* Zr$_2$TiAgO (space group #123): DFT (r2SCAN) magnetic moment 0.00 μ_B/atom